Within HSE06 on r²SCAN geometries, an O vacancy (charge +1; the missing O was bonded to 1 In, 1 Ga and 2 Zn; nearest metals In at 1.7 Å, Ga at 2.0 Å, Zn at 2.3 Å, Zn at 2.6 Å and Ga at 3.5 Å) in amorphous InGaZnO4 (cooled at 3 K/ps) (remark: not checked against measurements; a learned potential made the glass; this form is never the stable one in HSE06) is found to have a standard deviation σ of the entire In, Ga and H hyperfine pattern in ESR of 670.0 mT, a standard deviation of the complete electron paramagnetic resonance line shape from hyperfine coupling to all indium, gallium and hydrogen nuclei but the single largest contributor of 6.8 mT and an effective fraction of the ~170-atom cell over which the spin is delocalised (participation ratio) of 0.023.